Calculated properties

1. InGaZnO4 quenched into the amorphous state at 270 K ps⁻¹, Ga atom (bonded to 4 O; 2.98 Å from the defect) at an O vacancy (charge +2; the missing O was bonded to 1 In, 1 Ga and 1 Zn; nearest metals Zn at 2.1 Å, In at 2.5 Å, Ga at 3.0 Å, Ga at 3.1 Å and Ga at 3.5 Å): HSE06 on r²SCAN geometries (remark: such values missed their lab check; a learned potential made the glass) ⁷¹Ga C_Q 15.8 MHz